Calculated properties

Task: estimate the r2SCAN result for Sc3WC3 (Cmcm).
Answer: partial DOS of Sc 3d states at E_F per eV and Sc atom 0.74, partial DOS of W 5d states at E_F per eV and W atom 0.77 and partial DOS of C 2p states at E_F per eV and C atom 0.15

Task: estimate the r²SCAN+U shifted to the HSE06 gap result for Fr2CeAgI6 (Fm-3m).
Answer: lowest photon energy with direct absorption coefficient α_dir ≥ 10 μm⁻¹ 5.50 eV, direct absorption coefficient at 589 nm 0.00 per μm and η_max of an ideal 0.5 μm thick solar cell (direct transitions only) 0.0 %

Task: estimate the r2SCAN result for Y4PS3 (I4/mmm).
Answer: absorptive part of the interband relative permittivity at 3 eV 1.9 and absorptive part of the interband relative permittivity at 5 eV 5.3

Task: estimate the r²SCAN+U result for Li8PuO6 (R-3).
Answer: mean atomic volume 9.6 A^3/atom

Task: estimate the r2SCAN result for Nb2Ni9Al (P4/mmm).
Answer: principal component of the electric field gradient at the niobium site 1.02 ×10²¹ V/m², quadrupole asymmetry parameter for niobium 0.00, Nb quadrupolar coupling magnitude 7.88 MHz, Nb NQR frequency ν_NQR (highest line) 1.31 MHz and principal component of the electric field gradient at the aluminum site -0.02 ×10²¹ V/m²

Q: What does r2SCAN give for Mo4InGaC2 (P-6m2)?
A: The reflectance at a wavelength of 450 nm is 48 %, the reflectance at a wavelength of 550 nm is 41 %, the reflectance at a wavelength of 633 nm is 51 % and the reflectance at a wavelength of 650 nm is 54 %.

Q: What does r2SCAN give for ScTiNi2H6 (Amm2)?
A: The mean Bader charge on scandium atoms is 1.71 e, the mean Bader charge on titanium atoms is 1.62 e, the mean Bader charge on nickel atoms is -0.21 e and the mean Bader charge on hydrogen atoms is -0.48 e.

Task: estimate the r2SCAN result for Ta3GeB (Cmcm).
Answer: mean Bader charge on tantalum atoms 1.05 e, mean Bader charge on germanium atoms -1.36 e and mean Bader charge on boron atoms -1.79 e